First-principles data

| Crystal | Space group | System | Functional | Remark | Hole mass (harmonic mean over directions) [m_e] |
|---|---|---|---|---|---|
| Cd1 I3 Na1 | R3̄, rhombohedral | (0001)-plane biaxial strain: -1% | vdW-DF2 | doubtful | 1.136 |
| ordered In₀.₂₅Ga₀.₇₅P | P3m1, trigonal | - | DFT (LDA) | - | 0.248 |
| C1 O2 | P4₂/mnm, tetragonal | - | HSE06+D3 | doubtful | 3.521 |
| Ga1 In1 Li1 Na1 S4 | C2, monoclinic | - | DFT-PBEsol | doubtful | 6.535 |
| Pb2HfS4 | Pbam | - | DFT (LDA) | - | 0.478 |
| K2NiF4-type Ca₂GeO₄ | - | - | revTPSS | - | 1.244 |
| N2 Sr1 Zr1 | I4̄2d, tetragonal | - | LAK | - | 1.242 |
| C2Cl4N3P | Cmcm | +0.5% biaxial strain in the (001) plane | SCAN+rVV10 | - | 2.186 |